Calculated properties

Q: What does HISS give for Si dangling bond back-bonded to two N and one O near the Si$_4$O$_5$N$_2$/Si(001) interface (1.9 Å into the amorphous Si4O5N2 from interface 1, total charge 0, reaction: Si• + H2O → Si-OH + H) (remark: one path at one site in one model; an end point may not be fully relaxed; the path dips below its start; not checked against measurements)?
A: The ΔE$_{rxn}$ is -0.16 eV.

Task: estimate the binary-encounter-Bethe (BEB) theory on Hartree-Fock orbitals with an ωB97M-V threshold result for gaseous RhCp(CO)(PF3) (name: carbonyl(cyclopentadienyl)(trifluorophosphine)rhodium) (remark: not checked against measurements; Hartree-Fock's electronic state may differ from DFT's).
Answer: 8 eV total electron ionisation (EI) cross-section 0.0446 Å², 10 eV total electron ionisation (EI) cross-section 0.481 Å², 12 eV total electron ionisation (EI) cross-section 1.26 Å², 15 eV total electron ionisation (EI) cross-section 2.85 Å², 20 eV total electron ionisation (EI) cross-section 6.38 Å² and 30 eV total electron ionisation (EI) cross-section 13.2 Å²

Q: What does r²SCAN on r²SCAN+rVV10 geometries give for a C atom (in a molecule with no bond to the surface; bonded to H and 2 C; one of 5 alike) of intact adsorbed aniline on CH$_3$-terminated amorphous SiO$_2$ (4.1 Si-CH$_3$ nm⁻²) (adsorption density 0.69 nm⁻²) (remark: one small patch, and a learned potential made the glass)?
A: The ground-state Bader charge of C is -0.18 e, the Bader charge of C with the core hole (hole charge included) is -1.28 e, the increase in the adsorbate's Bader electron population with the core hole (an overestimate of the charge transfer) is 0.07 and the difference between the highest and lowest initial-state C 1s shifts of like atoms is 0.29 eV.

Q: What does HISS + one-dimensional multiphonon theory with HSE06 coupling give for Pt substituting for Hf in HfZrO$_4$ in #7 (spin state with total moment 0 μB for defect charge -2 and 1 μB for defect charge -3, metastable form of the defect at charge -3) (remark: one charge is never the lowest (negative U); such values missed their lab check badly, and real capture can be far faster)?
A: The σ$_n$ (direct multiphonon, 300 K, q = -2) is 3.5e-19 cm².

Q: What does HSE06 on r²SCAN geometries give for an O atom (bonded to 1 In and 2 Ga at 1.84 to 2.14 Å) in amorphous mixed oxide of indium, gallium and zinc in the atomic proportions 2:2:1 (sample 8, generated by quenching, no defect introduced) (remark: such values missed their lab check; a learned potential made the glass)?
A: The nuclear quadrupole coupling constant C_Q of ¹⁷O is 6.57 MHz.

Task: estimate the r²SCAN result for a Ga atom (bonded to 4 O at 1.82 to 1.88 Å) (the lower in coupling of 2 such) in amorphous mixed oxide of indium, gallium and zinc in the atomic proportions 5:1:3 (sample 1, generated by quenching, no defect introduced) (remark: such values missed their lab check; a learned potential made the glass).
Answer: nuclear quadrupole coupling constant C_Q of ⁷¹Ga -13.2 MHz and electric field gradient asymmetry parameter 0.45

Task: estimate the DFT-LDA result for ZB AlN containing 16.7% lithium and 16.7% vanadium (cation basis) (relaxed lattice parameters and positions (zero stress), one Al$_{32}$Li$_8$V$_8$N$_{48}$ SQS, no configurational averaging) (remark: not checked against measurements; an electronic state is unsure).
Answer: lattice constant a 4.370 Å

Q: What does r²SCAN+rVV10 give for the reaction O-H* + O-MoO2Cl* → (O)2MoO2* + HCl (later ligand exchange; following O-H* + MoO2Cl2 → O-MoO2Cl* + HCl; the grafted Mo is bonded to two O of the surface) on hydroxylated m-HfO$_2$(-111), OH_t = 2.3 nm⁻² and OH_br = 2.3 nm⁻² (t = terminal, br = bridging) (1.31 nm² supercell)?
A: The ΔZPE of reaction (to separated products) is -0.16 eV.

Task: estimate the GGA-PBEsol result for SrHg in Pm-3m (r2SCAN structure).
Answer: average carrier speed at the Fermi level 7.72 ×10⁵ m/s

Q: What does HSE06-D3(BJ)//r²SCAN+rVV10 give for the reaction NH2* → NH* + H* (decomposition of an adsorbed fragment; the group's H moves to a surface Si atom that is two bonds from its site) at two neighbouring top atoms (Si-NH2 and bare Si) on otherwise H-covered (0001) surface of 4H-SiC (0.98 nm² supercell) (remark: r2SCAN+rVV10 missed its lab check on barriers)?
A: The activation barrier is 1.82 eV and the reverse reaction barrier is 0.74 eV.

Task: estimate the optB88-vdW//rev-vdW-DF2 result for Al(N(CH3)3) adsorbed on Rh(111) precovered with 9.9 AlCl per nm² (supercell area of 1.01 nm²) (remark: the same calculation in rev-vdW-DF2 missed its lab check on clean surfaces; an adsorbed state may be short-lived; it binds differently on the clean surface).
Answer: E$_{ads}$ − E$_{ads}$(clean surface), positive if weaker 2.49 eV

Task: estimate the RPBE//rev-vdW-DF2 result for Ni(PF$_3$)$_4$ on Ni/Si-terminated NiSi(111) (remark: the same calculation in rev-vdW-DF2 missed its lab check).
Answer: chemisorption or physisorption energy (negative if bound) 0.25 eV and ΔE$_{form}$ (ref. Ni(s), HF(g), PH$_3$(g), H$_2$(g)) -5.26 eV

Task: estimate the r²SCAN+rVV10//rev-vdW-DF2 result for the reaction CHC* + O* → C2* + OH* on the Ir(111) surface (remark: the same calculation in rev-vdW-DF2 missed its lab check).
Answer: energy barrier measured from the isolated adsorbed reactants 1.70 eV

Task: estimate the DD-RSH-CAM result for Si substituting for Mg in rutile MgF$_2$ (remark: a further charge may be stable).
Answer: most positive stable charge state 2 e and minimum stable charge state 0.00 e

Q: What does transition-state theory on r²SCAN+rVV10 give for the reaction [C6H5N]H* + Ti(NMe2)4 → [C6H5N]Ti(NMe2)3* + HNMe2 (Ti(NMe2)4 = tetrakis(dimethylamido)titanium) at a full inhibitor layer of aniline (bound by aniline + OH* → C6H6N* + H2O; 2.7 per nm²) on amorphous TiO2 with 4.1 OH per nm² (1.46 nm² cell, gas at 10 Pa) (remark: not checked against measurements; one patch of a glass that a learned potential made; with estimated vibrations)?
A: The log10 of the prefactor of the reaction from the adsorbed state in s⁻¹ at 250 °C is 8.1 and the lg(k/s⁻¹) for the reaction starting from the adsorbed state, 250 °C is -1.7.

Task: estimate the GGA-PBEsol result for antipolar orthorhombic (Pbca) ZrO2 with Ce on 12.5% of the cation sites, with the dopants clustered on neighbouring sites (stress-free, Zr28Ce4O64 cell) (remark: not checked against measurements).
Answer: total energy difference with respect to the polar Pca2_1 polymorph -5.7 meV per formula unit

Task: estimate the ωB97X-D3(BJ) result for gaseous RuCpH⁻ (doublet, anion of: (cyclopentadienyl)hydridoruthenium) (remark: a ground state's spin is unsure).
Answer: zero-point vibrational energy 2.431 eV

Task: estimate the rev-vdW-DF2 result for H adatom on Ru(0001) precovered with 6.9 CH$_3$ per nm² (supercell area of 1.02 nm²).
Answer: shortest H–Ru bond length between adsorbate and surface 1.86 Å

Q: What does a collision-limit estimate on ωB97M(2)//PBE0-D3(BJ) give for the gas-phase reaction InF3(NCMe) → InF3 + MeCN (NCMe: acetonitrile) (remark: not checked against measurements)?
A: The log10 of the upper-bound first-order rate constant (s⁻¹) in the high-pressure limit at 200 °C is 4.8, the log10 of the upper-bound first-order rate constant (s⁻¹) in the high-pressure limit at 300 °C is 6.9 and the log10 of the upper-bound first-order rate constant (s⁻¹) in the high-pressure limit at 400 °C is 8.3.

Q: What does harmonic transition-state theory on r²SCAN+rVV10//rev-vdW-DF2 give for CNH* dissociation into CN* and H* on the Si-terminated C49-TiSi$_2$(021) surface (a < c < b) (remark: the same calculation in rev-vdW-DF2 missed its lab check on barriers)?
A: The log10 of the forward rate coefficient in s⁻¹ at 200 °C is 5.0, the log10 of the forward rate coefficient in s⁻¹ at 300 °C is 6.6, the log10 of the forward rate coefficient in s⁻¹ at 400 °C is 7.7 and the log10 k$_b$ (s⁻¹ per site, unit coverages) at 300 °C is 4.6.

Q: What does r²SCAN ΔSCF on r²SCAN+rVV10 geometries give for a surface Al atom (bonded to 6 Ru and 2 Al, and to O of the adsorbate; 0.1 Å above the adsorbate-free surface's top heavy atom) beside intact adsorbed Ti(OMe)4 on clean (110)-oriented RuAl surface (adsorption density 1.00 nm⁻²) (remark: its lab check passed, but had no case like this; its calibration, in a metal, may not carry over)?
A: The BE(Al 2p3/2) relative to the Fermi edge with single-line experimental calibration is 72.25 eV.

Q: What does r²SCAN with semicore states give for a Ga atom (bonded to 4 O at 1.82 to 1.87 Å) (the higher in coupling of 2 such) in reduced-density amorphous InGaZnO$_4$ (ρ = 5.24 g cm⁻³) (sample 8, generated by quenching, no defect introduced) (remark: such values missed their lab check; a learned potential made the glass)?
A: The nuclear quadrupole coupling constant C_Q of ⁷¹Ga is 7.9 MHz.

Task: estimate the ωB97X-D3(BJ) result for an intermediate of the gas-phase ligand exchange Ti(N(CH3)2)4 + SiH2Cl2 → Ti(N(CH3)2)3Cl + SiH2ClN(CH3)2 (singlet, containing both reactant and product bonds, off the reaction pathway).
Answer: separation of the silicon and nitrogen atoms between which the reaction forms a bond 1.97 Å and Mayer bond order of the Si–N bond formed in the reaction 0.61

Q: What does r²SCAN give for a native P interstitial in 3C-GaP (charge +1, Cs symmetry, local vibrational mode: the 5th highest of 6 found about its light atoms, mostly of atoms other than the defect's P, in a phonon gap) (remark: further local modes may be missing)?
A: The E$_{kin}$(atom)/E$_{kin}$(mode) for P at 2.19 Å from the defect's P (higher ratio of 2 such atoms) is 0.33, the fractional contribution to the mode kinetic energy from the lesser contributor of 2 phosphorus atoms 2.19 Å from the defect's phosphorus is 0.31, the mode kinetic energy fraction on the larger contributor of 2 nearby Ga atoms is 0.04 and the fractional contribution of a nearby gallium atom to the kinetic energy of the mode (lesser of 2 such contributions) is 0.04.

Task: estimate the rev-vdW-DF2 result for an antiparallel bilayer of PtSe2 on ZrS2 midway between AbC AcB and AbC BaC stacking (atomic planes listed from the bottom, A/B/C for anions, layers strained to share one in-plane unit cell) (remark: not checked against measurements; sensitive to the choice of valence shells).
Answer: relative stacking energy (AbC AcB set to zero) 21.75 meV per unit cell and distance from the top atomic plane of the lower layer to the bottom atomic plane of the upper layer 3.098 Å

Q: What does r²SCAN+rVV10 give for a 5-layer stack of WS2 in AbA BcB CbC BaB AcA stacking (sites labeled bottom to top, uppercase for anions and lowercase for cations) (remark: not checked against measurements)?
A: The difference in mean electrostatic potential at the atomic sites (layer 5 minus layer 4, counted from the bottom) is -61.0 mV and the net electron transfer from layer 4 to the overlying layer 5 is 1.72 ×10¹² cm⁻².

Task: estimate the HSE06 on r²SCAN geometries result for an O atom (bonded to 1 In, 1 Ga and 1 Zn; 3.15 Å from the defect) at interstitial H (charge -1; as a hydroxyl; nearest metals Ga at 2.4 Å, In at 2.7 Å, In at 2.8 Å, Ga at 3.1 Å and Zn at 3.4 Å) in amorphous In-Ga-Zn oxide (In:Ga:Zn = 1:3:2) (remark: such values missed their lab check; a learned potential made the glass; metals trap two of the electrons, and in HSE06 such forms are almost never as stable as charge +1).
Answer: nuclear quadrupole coupling constant C_Q of ¹⁷O 6.24 MHz

Task: estimate the r²SCAN+rVV10 on rescaled rev-vdW-DF2 geometries result for C occupying a single Ru vacancy in CsCl-type RuSi, 2.2 Å below the mixed Ru–Si termination of the (110) surface (C shifts off the site during geometry optimization) (remark: the same calculation in rev-vdW-DF2 missed its lab check on pure metals; metastable, as the impurity lies lower away from the site).
Answer: E$_{sub}$ (C from CH$_4$(g) − 2 H$_2$(g), Ru to Ru(s)) 5.28 eV and segregation energy ΔE$_{seg}$ referenced to a like site 4.2 Å beneath the surface (negative values favour this site) -0.25 eV

Task: estimate the r²SCAN result for missing oxygen atom in amorphous In-Ga oxide with an In-to-Ga atomic ratio of 3:1 (structure 6, 180 atoms per cell) (remark: a learned potential made the glass; not checked against measurements; the RPA puts such levels lower in energy).
Answer: E$_C$ − ε(+2/0) with each charge state at its lowest-energy site -0.44 eV

Task: estimate the rev-vdW-DF2//r²SCAN+rVV10 result for the reaction Mo(PhEt)2 → C16H19Mo* + H* (by C-H scission, on the surface's metal atoms; Mo(PhEt)2 = bis(ethylbenzene)molybdenum) at a full inhibitor layer of bis(dimethylamino)dimethylsilane (bound by SiMe2(NMe2)2 → SiC4H12N* + C2H6N*; 1.1 per nm²) on clean TiN (100) facet (surface cell area 1.78 nm²) (remark: not checked against measurements; a structure isn't fully relaxed).
Answer: apparent barrier (transition state vs. separated reactants) 1.30 eV, shift of the transition-state energy by the inhibitor, inhibited less uninhibited surface, each at its best site 1.11 eV and final-state energy with products adsorbed, relative to reactants at infinite separation 1.21 eV

Task: estimate the rev-vdW-DF2 result for the reaction WCl6* → WCl5* + Cl* on W(110) (remark: this method missed its lab check; it probably has a faster way to split).
Answer: reaction barrier measured from the adsorbed reactant 0.14 eV and E$_a$,app (from the gas-phase reactant) -3.01 eV

Q: What does r²SCAN+rVV10 give for wurtzite AlN with Ca on 4.17% of the cation sites and Hf on 4.17% of the cation sites (stress-free, one quasi-random Al44Ca2Hf2N48 cell, single domain) (remark: not checked against measurements)?
A: The second-order elastic constant C11 is 366 GPa, the second-order elastic constant C12 is 141 GPa, the second-order elastic constant C13 is 116 GPa, the second-order elastic constant C33 is 327 GPa and the second-order elastic constant C44 is 111 GPa.